Crystal  Space group  Theory  Result
Cl7 Mo3 Se1  Cm  r2SCAN+U+rVV10  electron mass within layers 11 m_e; electron density of states mass 8.4 m_e; effective density of conduction states at 300 K 6.1e+20 per cm³; distance to the next conduction band of its spin 0.00 eV; hole mass 32 m_e; hole mass within layers 28 m_e
MnV2Br6  C2/m  r2SCAN+U+rVV10  electron mass within layers 1.4 m_e; electron density of states mass 3.6 m_e; effective density of conduction states at 300 K 1.7e+20 per cm³; distance to the next conduction band of its spin 0.10 eV; hole mass 7.0 m_e; hole mass within layers 5.8 m_e
Mn2TiO6  C2/m  r2SCAN+U+rVV10  electron mass within layers 2.6 m_e; electron density of states mass 4.4 m_e; effective density of conduction states at 300 K 2.3e+20 per cm³; distance to the next conduction band of its spin 0.01 eV; hole mass 3.9 m_e; hole mass within layers 3.5 m_e
H3 S1 Tl1  Pmc2₁  r2SCAN+rVV10  electron mass within layers 0.46 m_e; electron density of states mass 0.86 m_e; effective density of conduction states at 300 K 2e+19 per cm³; distance to the next conduction band 0.00 eV; hole mass 0.99 m_e; hole mass within layers 0.74 m_e
C₁₄H₁₄N₈NiO₂  P2₁/c  r2SCAN+rVV10  electron mass within layers 9.9 m_e; electron density of states mass 6.5 m_e; effective density of conduction states at 300 K 4.2e+20 per cm³; distance to the next conduction band of its spin 0.00 eV; distance to the conduction bottom of the other spin 0.02 eV; hole mass 3.3 m_e
H1 Nb1 Te2  R3m  r2SCAN+rVV10  electron mass within layers 0.50 m_e; electron density of states mass 1.6 m_e; effective density of conduction states at 300 K 5.3e+19 per cm³; distance to the next conduction band 0.92 eV; hole mass 0.61 m_e; hole density of states mass 1.9 m_e
Re1 S1 Se1  P1̄  r2SCAN+rVV10  electron mass within layers 0.57 m_e; electron density of states mass 1.6 m_e; effective density of conduction states at 300 K 5.2e+19 per cm³; distance to the next conduction band 0.54 eV; hole mass 1.2 m_e; hole mass within layers 1.1 m_e
Sb2 Si1  Pbam  r2SCAN+rVV10  electron mass within layers 0.37 m_e; electron density of states mass 0.79 m_e; effective density of conduction states at 300 K 1.8e+19 per cm³; distance to the next conduction band 0.00 eV; hole mass 0.40 m_e; hole mass within layers 0.33 m_e